Computed values

Within GW (G₀W₀@LDA), tausonite (O3SrTi) (+1% biaxial strain in the (001) plane) is found to have a calculated minimum vertical band gap of 3.765 eV. In experiments on unstrained O3SrTi (cubic perovskite, Pm-3m), the smallest direct gap is 3.75 eV (Γ-Γ).